formula & case & theory & remark & reaction enthalpy at 298 K [eV] \\
\hline
reaction MoOCl4(g) + 2 H2O(g) → Mo(s) + 3/2 O2(g) + 4 HCl(g) & - & ωB97M(2) with measured sublimation enthalpies & the same calculation in ωB97M-V missed its lab check & 6.97 \\
conversion of Rh(CH$_{2}$CHCH$_{2}$)(CO)$_{2}$(g) + 1/4 H$_{2}$O(g) into Rh(s) + 11/12 CH$_{3}$CHCH$_{2}$(g) + 9/4 CO(g) & - & ωB97M(2) with measured sublimation enthalpies & the same calculation in ωB97M-V missed its lab check & 0.50 \\
the reaction Ru(CH2CHCH2)2(cod)(g) + 39/2 O2(g) → Ru(s) + 14 CO2(g) + 11 H2O(g) & cod: 1,5-cyclooctadiene & CCSD(T) with measured sublimation enthalpies & - & -87.45 \\
reaction Ir(acac)(CO)2(g) + 1/2 chd(g) → Ir(s) + Hacac(g) + 1/2 C6H6(g) + 2 CO(g) & Hacac: acetylacetone (enol), acac: acetylacetonate, chd: 1,3-cyclohexadiene & CCSD(T) with measured sublimation enthalpies & - & 0.67 \\